First-principles data

At the transition-state theory on r²SCAN+rVV10 level, the reaction O-Mo(NtBu)2(NMe2)* + H2O → O-Mo(NtBu)(NHtBu)(NMe2)(OH)* (addition across a double bond; following O-H* + Mo(NtBu)2(NMe2)2 → O-Mo(NtBu)2(NMe2)* + HNMe2; the grafted Mo is bonded to one O of the surface) on α-cristobalite SiO₂(101) surface with a single-silanol density of 4.9 nm⁻² (1.63 nm² surface cell) (remark: not checked against measurements) shows a common logarithm of the barrier-crossing frequency per free site, in s⁻¹, from the gas at 1 Torr and 200 °C of 4.8, a common logarithm of the barrier-crossing frequency per free site, in s⁻¹, from the gas at 1 Torr and 300 °C of 4.3, a common logarithm of the barrier-crossing frequency per free site, in s⁻¹, from the gas at 1 Torr and 400 °C of 3.9, a log10 k (s⁻¹) for barrier crossing from the adsorbed state, 100 °C of 7.3, a log10 k (s⁻¹) for barrier crossing from the adsorbed state, 200 °C of 8.4 and a log10 k (s⁻¹) for barrier crossing from the adsorbed state, 300 °C of 9.1.